First-principles data

r²SCAN+U run on NiTi2O5 (space group Cmcm) finished: calculated E_gap = 2.52 eV
HSE06 run on ZnSnO2 (space group Pbca) finished: calculated E_gap = 3.18 eV
r²SCAN+U run on Mg4VO5 (space group P63/mmc) finished: calculated E_gap = 2.03 eV
HSE06 run on Cu2SiSe2S (space group Cmc21) finished: calculated E_gap = 1.89 eV